DFT results

CH2NH on Ni(111) | rev-vdW-DF2 | shortest adsorbate-to-substrate C–Ni bond distance 2.06 angstrom | shortest adsorbate-to-substrate H–Ni bond distance 1.78 angstrom | shortest adsorbate-to-substrate N–Ni bond distance 1.91 angstrom | longest carbon-hydrogen bond length in the adsorbate 1.15 angstrom | d(C–N) in the adsorbate 1.39 angstrom | d(N–H) in the adsorbate 1.02 angstrom
CH3C(C)CH3 adsorbed on Al/Ni-terminated NiAl(110) | rev-vdW-DF2 | shortest adsorbate-to-substrate C–Ni bond distance 1.99 angstrom | shortest adsorbate-to-substrate C–Al bond distance 2.19 angstrom | d_max(C-C) within the adsorbate 1.50 angstrom